Simulation summary

Calculations on a Ga atom (bonded to 5 O at 1.88 to 2.02 Å) in amorphous In-Ga-Zn-O (In:Ga:Zn = 1:4:1) (defect-free, quenched sample 7) with HSE06 on r²SCAN geometries (remark: such values missed their lab check; a learned potential made the glass; the sign means little, as η is near 1) yield a ⁷¹Ga quadrupole coupling constant (C_Q) of 8.2 MHz.
Calculations on the nitrogen-yttrium pair (N_{O}–Y_{Ge}) in alpha-quartz GeO2 (charge 0, spin 1, about C1 symmetry, nucleus: Ge with 3 O at 1.74 Å and 1 N at 1.87 Å, 1.87 Å from the atom with the most spin) with r²SCAN on HSE06 geometries (remark: the isotropic part lacks core polarization) yield an isotropic ⁷³Ge hyperfine constant of 23.1 MHz and a uniaxial part (A∥ − A_iso)/2 of the Ge-73 hyperfine tensor of 0.71 MHz.
With LDA on PBEsol geometries, we obtain for randomly distributed substitutional Ag on Ru sites in Ru (No. 194) (3.1 per 100 lattice sites) a Fermi-level DOS per atom of 0.85 states/(eV atom).
Calculations on the band of the bend of OH bonded to Si (mixed with the Si-O stretch of OH bonded to Si; motion of the slab's own bonds; 4 modes per cell) at the reacting site after the step O-SiMe3* + SiCl4 → O-SiCl3* + SiMe3Cl (earlier: SiMe3(NMe2) binds at O-H and loses NMe2 as HNMe2) on (101)-oriented alpha-cristobalite SiO2 with 4.9 Q3 Si-OH surface sites per nm² (1.6 nm² cell) with HSE06-D3(BJ) (remark: such values missed their lab check in r2SCAN+rVV10; the product may have lower forms) yield an intensity-weighted average harmonic wavenumber of 888 cm^-1.
With B3LYP-D4/C-PCM with 12 explicit outer waters, we obtain for the [Ru(C2H8N2)(OH)(H2O)3]⁺ cation in water (octahedral, singlet, ligand bound by 2 amine N; ligand, in any protonation state: ethylenediamine) a mean length of the Ru–N bonds to the ligand's amine donors of 2.101 Å, an average Ru–O distance to the hydroxo ligands of 2.129 Å, a d_avg(Ru–OH₂) of 2.212 Å, a nHB donated to outer-shell waters of 8 and a number of HOH···solute hydrogen bonds from the outer waters of 5.
Calculations on Th substituting for Ir at the Σ9 (221)[1-10] symmetric tilt grain boundary in fcc Ir (one Th atom per 0.45 nm² of boundary, pulled along its normal at 0 K with the lateral lattice held, 76-site bicrystal 5.4 Å across at its narrowest with boundaries 13 Å apart) with DFT-PBEsol (remark: not checked against measurements; the boundary with Th gave way in part first, so it may depend much on the loading steps) yield a relative difference in ideal tensile strength (segregated minus clean boundary) of -33.8 %.
With G₀W₀@r²SCAN + r²SCAN relaxation energies, we obtain for a silicon interstitial defect in rhombohedral AlLaO3 (No. 167) (remark: r2SCAN misplaces the host's 4f levels; a lower state may be missing; an unsure finite-size correction; a charge may not be stable; the host's gap may be too narrow; not converged with the cell's size; not checked against measurements) a (+4/+3) transition level above the valence band of 3.65 eV.
Calculations on the gallium-magnesium pair (Ga_{Al}–Mg_{Al}) in α-Al2O3 (charge +2, spin 3/2, about C1 symmetry, nucleus: O with 3 Al at 1.90 to 1.99 Å, 2.69 Å from the atom with the most spin, the higher in isotropic coupling's size of 2 such) with r²SCAN on HSE06 geometries yield a CQ(¹⁷O) of -10.9 MHz and a site spin magnetisation (Voronoi-cell integration) of 0.724 electrons.
Calculations on cleavage along a (111) plane doped with P at Si sites in CoSi2 (No. 225) (fluorite-type structure, 2.05 P per nm² or 1 per 4 primitive cells of the plane, neutral cell, cut between atomic planes 1.53 Å apart, with Si outermost on both sides, with P on the relaxed surface after cleaving) with DFT (r2SCAN) yield a vacuum work function (of the face with P) of 5.22 eV.
With HSE06 ΔSCF on r²SCAN geometries, we obtain for the indium-titanium pair (In_{Ga}–Ti_{Ga}) in monoclinic Ga2O3 (charge +1, on the Ga site with 6 O at 1.94 to 2.07 Å, atom: In with 6 O at 2.06 to 2.22 Å, part of the defect) (remark: such values missed their lab check, which had only other elements) an In 3d XPS chemical shift vs. In on the Ga site (q = 0) of 0.52 eV.
With harmonic transition-state theory on r²SCAN+rVV10//rev-vdW-DF2, we obtain for the reaction AlH(CH3)2* + NiCl2* → AlH(CH3)2Cl* + NiCl* on Al-terminated NiAl(100) (remark: the same calculation in rev-vdW-DF2 missed its lab check on barriers; a bond is so stretched that an adsorbate may be little more than its pieces) a log10 of the reverse rate coefficient in s⁻¹ per surface site at 300 °C, for unit coverages of the reacting species of 10.9.
Calculations on an ordered monolayer of the phosphonic acid C8H19O3P (R-PO(OH)2 → RPO3H* + H*, R = octyl, H* on a surface anion) on clean GaN(10-10) (2.43 molecules per nm², 2 per cell) with rev-vdW-DF2 (remark: this kind of calculation missed its lab check; protons moved, so the layer isn't quite the equation's product) yield a coating thickness t (highest atom of the surface before coating to highest atom of the monolayer, H ignored) of 7.2 Å.
Calculations on the band of the bend of OH bonded to Ga (one mode per cell) at the reacting site after the step O-SiH2(NHtBu)* + H2O → O-SiH2(OH)* + tBuNH2 (earlier: SiH2(NHtBu)2 binds at O-H and loses NHtBu as tBuNH2) on amorphous InGaZnO4 surface with 6.9 OH groups per nm² (1.2 nm² cell) with rev-vdW-DF2 (remark: not checked against measurements; one small patch, and a learned potential made the glass; the product may have lower forms) yield an absolute IR intensity A per cell (E-field perpendicular to the surface) of 9.4 km/mol.
Calculations on He bound to the O vacancy in IrO2 (No. 136) (He next to 5 O and 2 Ir, including the vacancy's formation, He taken from He gas, removed O referred to the pure element) with DFT (r2SCAN) (remark: not checked against measurements) yield a solution energy E_sol excluding zero-point energy of 5.49 eV and a zero-point-corrected energy of solution ΔE_sol of 5.59 eV.
With r²SCAN ΔSCF on r²SCAN+rVV10 geometries, we obtain for an O atom (in C3H6O; bonded to C, and to Ti of the surface; accepting an H bond from O) of reacted acetone (turned into C3H7O2 (with OH from the slab, on Ti)) on hydroxylated anatase TiO2(001), with 4.7 terminal OH per nm² (coverage 0.78 per nm²) (remark: not checked against measurements; the real surface's full reconstruction is left out; other products may be lower) a core-level O 1s binding-energy shift (relative to O bonded to C in gaseous acetone) of -1.01 eV, an initial-state part of the O 1s shift (relative to O bonded to C in gaseous acetone) of 1.47 eV and a final-state (screening) part of the O 1s shift (relative to O bonded to C in gaseous acetone) of -2.48 eV.
With ωB97M-V//r²SCAN+rVV10, we obtain for ZrCl4 on unpassivated GaP(110) (coverage 0.80 per nm², intact) (remark: the same calculation in r2SCAN+rVV10 missed its lab check) an electronic adsorption energy ΔE_ads, exothermic negative of -1.58 eV.
Calculations on the oxygen-zirconium pair (O_{N}–Zr_{Al}) in wurtzite AlN (No. 186) (charge +1, spin 1/2, about Cs symmetry, nucleus: Al with 4 N at 1.88 to 1.90 Å, 3.28 Å from the atom with the most spin, mean of 2 alike) with PBEsol on HSE06 geometries (remark: the isotropic part lacks core polarization) yield a ²⁷Al Fermi contact coupling A_iso of 3.59 MHz and an axial part b of the aluminum-27 hyperfine interaction (A∥ = A_iso + 2b) of 0.86 MHz.
With harmonic transition-state theory on RPBE//rev-vdW-DF2, we obtain for the reaction Ni(EtCp)2* → Ni(EtCp)* + (EtCp)* on Ni/Si-terminated NiSi(111) precovered with 3.9 CH3 per nm² (1.54 nm² cell) (remark: a lower path may have been missed; any barrier to entering the layer is left out; DFT didn't follow the whole path; may be too fast, as any rise to the separated fragments isn't counted) a log10(sr) at 300 °C, with sr the reactive sticking coefficient without blocking by the layer of -25.5.
Calculations on an In atom (bonded to 6 O; 2.97 Å from the defect) (the higher in coupling of 2 such) at interstitial H (charge -1; as a hydroxyl; nearest metals Zn at 2.4 Å, In at 2.5 Å, Zn at 2.7 Å, In at 2.8 Å and In at 3.0 Å) in amorphous In-Ga-Zn-O (In:Ga:Zn = 4:1:1) with LAK on r²SCAN geometries (remark: such values missed their lab check, which had only other elements; a learned potential made the glass; it may ionize in a larger cell; metals trap two of the electrons, and in HSE06 such forms are almost never as stable as charge +1) yield a ¹¹⁵In quadrupolar coupling constant C_Q of 185 MHz.
Calculations on migration of the sodium interstitial in sphalerite (ZnS) (path: the lowest for long-range travel, charge +1) with DFT-PBEsol (remark: not checked against measurements) yield a minimum eigenvalue of ΔPij = Pij(saddle) − ⟨Pij(ground state)⟩, averaged over orientations, P being the elastic dipole tensor (positive for expansion) of -1.8 eV, a middle eigenvalue of ΔP = P_saddle − ⟨P_ground state⟩, with ⟨ ⟩ the average over orientations (positive for lattice expansion) of 3.6 eV and a max. principal value of the migration dipole tensor, transition state minus orientational average of the ground state (> 0 for expansion) of 9.3 eV.
Calculations on scandium incorporated on the copper sublattice in Cu2O (No. 224) with DFT (r2SCAN) yield a number of unpaired electrons in the +2 charge state of 0.0, a number of unpaired electrons in the +1 charge state of 1, a number of unpaired electrons in the 0 charge state of 0.0 and a Sc site-projected magnetic moment inside the PAW augmentation sphere, defect charge +1 of 0.02 Bohr magnetons.
With rev-vdW-DF2, we obtain for an ordered monolayer of the aminosilane C15H35NOSi (O-H* + R-SiMe2(NMe2) → O-SiMe2R* + HNMe2, R = 11-hydroxyundecyl) on 4H-SiC(0001), with one OH on each top Si atom (remark: not checked against measurements; on the hexagonally stacked one of this polytype's two terraces; a small difference, which magnifies errors; at one density or more, the reference surface relaxed to a lower form) a reaction energy ΔEr per molecule inserted into the monolayer (from 2.04 to 2.44 molecules/nm², negative if downhill) of -0.8 eV.
Calculations on carbon incorporated on the oxygen sublattice in zeta-Nb2O5 (on the 8f site with 2 Nb neighbours at a mean 1.94 Å) with hybrid DFT (HSE06) (remark: a charge may not be stable; the host's gap is unsure) yield a (+4/+1) transition level below the conduction band of 0.79 eV.
Calculations on a Zn atom (bonded to 4 O; 3.61 Å from the defect) at an O vacancy (charge +2; the missing O was bonded to 2 Ga and 2 Zn; nearest metals Ga at 1.9 Å, Zn at 2.4 Å, Ga at 2.4 Å, Zn at 2.5 Å and Zn at 3.6 Å) in amorphous In-Ga-Zn-O (In:Ga:Zn = 2:1:3) with HSE06 on r²SCAN geometries (remark: such values missed their lab check; a learned potential made the glass; includes a lasting rearrangement of the glass) yield a ⁶⁷Zn NQCC (C_Q) of 29.4 MHz.
With LAK on r²SCAN geometries, we obtain for a Zn atom (bonded to 5 O and 1 H; to 5 O without the defect; 1.78 Å from the defect) at interstitial H (charge -1; as H on metal; nearest metals Zn at 1.6 Å, Zn at 1.8 Å, Zn at 2.7 Å, Zn at 3.0 Å and Ga at 3.1 Å) in amorphous In-Ga-Zn-O (In:Ga:Zn = 1:1:4) (remark: such values missed their lab check; a learned potential made the glass; usually not the lowest form at this charge) a ⁶⁷Zn NQCC (C_Q) of 21.8 MHz.
Calculations on OH⁻-mediated Ti–O bond scission in the TiO2 model cluster Ti(OH)3-OTi(OH)3 in water (4 further explicit waters, etchant at 1 mol/L, hydrolysis) with PBE0-D3(BJ)/SMD//B3LYP-D4 (remark: this method missed its lab check; the change with temperature is unreliable; the metal has fewer neighbors than in many solids, so may react far more easily than its film; the metal may hold too few waters; ωB97M-V's barriers on metals are below measured ones; forms with a further bridge, which can be much lower, were left out) yield a log10 of the Eyring rate constant per bond (s⁻¹) at 80 °C and 1 M etchant of 6.3.
Calculations on atomic F on the N-terminated ε-TaN(10-11) surface (the most weakly bound atom of an adsorbed layer of 9.5 F atoms/nm² (8 per cell), with the others left on the surface, most stable site) with rev-vdW-DF2 yield a signed vertical distance of F above the clean slab's top atoms of 0.41 Å, a nearest F–Ta separation of 2.12 Å, a nearest F–N separation of 2.46 Å, a nearest F–F distance for the F atom of 2.47 Å, a shortest distance from this fluorine atom to another fluorine atom of the layer of 2.47 Å and an AIM atomic charge q_F of -0.71 e.
Calculations on the ligand transfer F* + HBr → Br* + HF, which hands Br to the added Zr atom (originally bonded to 6 F) on β-ZrF4(100) with one additional formula unit of ZrF4 (1.54 nm² cell) with transition-state theory on RPBE//r²SCAN+rVV10 (remark: r2SCAN+rVV10 missed its lab check on barriers) yield a log10 of the reaction rate per free site (s⁻¹) from the gas at 1 Torr and 150 °C of -3.2, a log10 of the reaction rate per free site (s⁻¹) from the gas at 1 Torr and 250 °C of -2.2 and a log10 of the reaction rate per free site (s⁻¹) from the gas at 1 Torr and 350 °C of -1.5.
Calculations on a bilayer of GaSe-type Ga2SSe (S-Ga-Ga-Se from the bottom) on H-MoTe2 in AbA CbbC stacking (sites lettered from the bottom, anions in capitals, strained to a common lattice) with rev-vdW-DF2 with spin-orbit coupling (remark: not checked against measurements) yield an Ev(K) vs. top-surface vacuum level of -4.810 eV, a fraction of the VBM probability density in layer 1 from the bottom of 100 %, a fraction of the VBM probability density in layer 2 from the bottom of 0.00 %, an EC(K) − E_vac,top of -3.983 eV, a fraction of the CBM probability density in layer 1 from the bottom of 100 % and a fraction of the CBM probability density in layer 2 from the bottom of 0.00 %.
With r²SCAN+rVV10, we obtain for the band of the bend of OH bonded to two Hf (the 3rd highest in wavenumber of 5 such; 3 modes per cell) at the reacting site before the step O-H* + HfCl4 → O-HfCl3* + HCl on (001) facet of monoclinic HfO2 hydroxylated to 7.6 bridging OH sites per nm² (1.1 nm² cell) (remark: not checked against measurements; less sure, as it couples to atoms that were held) an absolute IR intensity A per cell (E-field perpendicular to the surface) of 65 km/mol.
With HISS, we obtain for an N vacancy near the interface of Si3N4 on Si(001) (0.3 Å into the amorphous Si3N4 from interface 1) (remark: one site in one model; shallow levels aren't counted; a nearby site is lower; a lower state of another sort isn't counted; the carrier is trapped on other atoms nearby; the defect moves or rebonds away from this site) a ground-state charge state in the p-type limit (EF at the Si VBM) of 1 e and a thermodynamically stable charge state for EF at the Si CBM of -1 e.
With optB88-vdW//rev-vdW-DF2, we obtain for HCO adsorbed on PF3-precovered Rh(111) with 3.0 PF3 per nm² (1.01 nm² cell) (remark: the same calculation in rev-vdW-DF2 missed its lab check on clean surfaces; an adsorbed state may be short-lived) an adsorption energy penalty vs. the clean surface (positive = weaker binding) of -0.03 eV.